Simulation summary

scalar-relativistic CCSD(T) predicts that an isolated pair of neutral I and Cs atoms (lowest electronic state found, head-on collision, by centre-of-mass energy) (remark: not checked against measurements) has a distance of closest approach (at 1 eV) of 2.392 Å, a distance of closest approach (at 3 eV) of 2.282 Å, a distance of closest approach (at 10 eV) of 2.049 Å, a distance of closest approach (at 30 eV) of 1.734 Å, a distance of closest approach (at 100 eV) of 1.357 Å and a distance of closest approach (at 300 eV) of 1.042 Å.